Computed values

We ran r²SCAN on a Mg_Bi center in Aurivillius-phase SrBi2Ta2O9 [Cmc2_1] (remark: this charge state isn't settled) and found that its Bader charge of the Mg atom in charge state +3 is 1.77 e.

We ran r2SCAN+rVV10 on a top Mg atom (originally bonded to 5 F) carrying 1 NMe3 on MgF2(110) facet (1.58 nm² slab cell) and found that its Bader atomic charge of Mg is 1.78 e, its total Bader charge on the ligands is 0.04 e, its outward atomic displacement of Mg is 0.27 Å, its shortest Mg-surface bond distance, d_min is 1.99 Å and its no. of Mg-surface bonds left is 5.